Computed values

HSE06-D3(BJ)//r²SCAN+rVV10 predicts that the etch step (*Ge)SiH2Cl + HCl(g) → *GeH + SiH2Cl2(g) (HCl breaking the last Si-Ge back bond) on H-Ge(111) surface with each top Ge atom singly terminated (1.25 nm² supercell) (remark: not checked against measurements) has a ΔE_ads prior to reaction (< 0 when bound) of -0.25 eV, an E_rxn (non-interacting products minus non-interacting reactants) of -0.29 eV, a final-state energy relative to the separated reactants (products still adsorbed) of -0.63 eV and a desorption energy of the gas-phase product of 0.34 eV.
r²SCAN+rVV10 predicts that the etch step (*Si)2(*SiH)Si• + PF5(g) → (*Si)2(*SiH)SiF + PF4(g) (the dangling bond taking F from PF5) on (2×1)-reconstructed Si(100) surface with each dimer atom capped by a single H (1.18 nm² supercell) (remark: not checked against measurements) has a ΔE_ads prior to reaction (< 0 when bound) of -0.38 eV.